crystal & space group & system & theory & calculated energy band gap [eV] & measured \\
\hline
weberite-type La$_{3}$O$_{7}$Ta & Cmcm & -0.5% uniaxial strain parallel to [100] & RS-DDH & 5.6 & unstrained La3O7Ta (orthorhombic weberite, Cmcm): band gap = 4.6 eV \\
CdMgSe$_{2}$ & P$\bar{4}$m2 & - & HSE06 hybrid DFT & 2.5 & - \\
CsGaPH & P3m1 & - & HSE06 hybrid DFT & 2.3 & - \\
BaN$_{3}$W & C2/m & - & HISS & 2.5 & - \\